compound; space group; functional; result
monoclinic Ba2GeO4; P2_1/c; r2SCAN; "rms displacement along one axis at 298 K (Ba) 0.098 Å; rms displacement along one axis at 298 K (Ge) 0.077 Å; rms displacement along one axis at 298 K (O) 0.123 Å"
orthorhombic iron aluminum silicide Fe3Al2Si4; Cmcm; r2SCAN; "rms displacement along one axis at 298 K (Fe) 0.055 Å; rms displacement along one axis at 298 K (Al) 0.069 Å; rms displacement along one axis at 298 K (Si) 0.067 Å"
Ca2PI; R-3m; r2SCAN+rVV10; "rms displacement along one axis at 298 K (Ca) 0.103 Å; rms displacement along one axis at 298 K (P) 0.097 Å; rms displacement along one axis at 298 K (I) 0.119 Å"
orthorhombic barium silicide Ba2Si; Pnma; r2SCAN; "rms displacement along one axis at 298 K (Ba) 0.145 Å; rms displacement along one axis at 298 K (Si) 0.138 Å"
orthorhombic lanthanum tungsten nitride La2WN4; Fddd; r2SCAN; "rms displacement along one axis at 298 K (La) 0.082 Å; rms displacement along one axis at 298 K (W) 0.070 Å; rms displacement along one axis at 298 K (N) 0.096 Å"
anti-Th3P4-type Pr4Bi3; -; r2SCAN+rVV10; "rms displacement along one axis at 298 K (Pr) 0.102 Å; rms displacement along one axis at 298 K (Bi) 0.098 Å"
monoclinic CuScSeS; C2/m; r2SCAN; "rms displacement along one axis at 298 K (Cu) 0.113 Å; rms displacement along one axis at 298 K (Sc) 0.090 Å; rms displacement along one axis at 298 K (Se) 0.086 Å; rms displacement along one axis at 298 K (S) 0.086 Å"
orthorhombic calcium copper oxide CaCu2O3; Pmmn; r2SCAN; "rms displacement along one axis at 298 K (Ca) 0.098 Å; rms displacement along one axis at 298 K (Cu) 0.092 Å; rms displacement along one axis at 298 K (O) 0.102 Å"
CsCl-type PrHg; -; r2SCAN; "rms displacement along one axis at 298 K (Pr) 0.122 Å; rms displacement along one axis at 298 K (Hg) 0.145 Å"
rhombohedral NbSeI; R3m; r2SCAN+rVV10; "rms displacement along one axis at 298 K (Nb) 0.082 Å; rms displacement along one axis at 298 K (Se) 0.092 Å; rms displacement along one axis at 298 K (I) 0.092 Å"
rhombohedral CaHf(SO4)3; R3c; r2SCAN; "rms displacement along one axis at 298 K (Ca) 0.103 Å; rms displacement along one axis at 298 K (Hf) 0.076 Å; rms displacement along one axis at 298 K (S) 0.099 Å; rms displacement along one axis at 298 K (O) 0.161 Å"
monoclinic LiSr2SiO4F; P2_1/m; r2SCAN; "rms displacement along one axis at 298 K (Li) 0.109 Å; rms displacement along one axis at 298 K (Sr) 0.088 Å; rms displacement along one axis at 298 K (Si) 0.069 Å; rms displacement along one axis at 298 K (O) 0.110 Å; rms displacement along one axis at 298 K (F) 0.110 Å"
tetragonal magnesium zinc tungsten nitride Mg2ZnWN4; I-42m; r2SCAN; "rms displacement along one axis at 298 K (Mg) 0.075 Å; rms displacement along one axis at 298 K (Zn) 0.080 Å; rms displacement along one axis at 298 K (W) 0.056 Å; rms displacement along one axis at 298 K (N) 0.073 Å"
marcasite-type RuTe2; Pnnm; r2SCAN; "rms displacement along one axis at 298 K (Ru) 0.058 Å; rms displacement along one axis at 298 K (Te) 0.062 Å"
tetragonal Ba2InO3Cl; P4/nmm; r2SCAN; "rms displacement along one axis at 298 K (Ba) 0.092 Å; rms displacement along one axis at 298 K (In) 0.073 Å; rms displacement along one axis at 298 K (O) 0.115 Å; rms displacement along one axis at 298 K (Cl) 0.112 Å"
CsCrO3Cl; Pnma; r2SCAN; "rms displacement along one axis at 298 K (Cs) 0.171 Å; rms displacement along one axis at 298 K (Cr) 0.154 Å; rms displacement along one axis at 298 K (Cl) 0.192 Å; rms displacement along one axis at 298 K (O) 0.192 Å"